At the HSE06 level, interstitial O near the interface of Si4O5N2 on Si(001) (5.0 Å into the amorphous Si4O5N2 from interface 2, bonded to 1 N + 1 Si at charge 0, bonded to 2 Si at charge -2) (remark: one site in one model; a metastable level; not converged with the cell's size; its depth differs with its charge; this method missed its lab check) shows a (-1/-2) charge transition level above the VBM of amorphous Si4O5N2 of 2.77 eV and an E_CBM(a-Si4O5N2) − ε(-1/-2) of 3.23 eV.